[r2SCAN] CuCd2InS4 (copper cadmium indium sulfide) (No. 31): crystal density = 4.75 g/cm^3, decomposition energy (negative if stable) = 9 meV/atom, E_coh = 3.24 eV per atom
[r2SCAN] Ni3GaGe2 (nickel gallium germanide) (No. 191): crystal density = 7.83 g/cm^3, decomposition energy (negative if stable) = 3 meV/atom, E_coh = 4.39 eV per atom, density of states at the Fermi level = 0.35 per eV per atom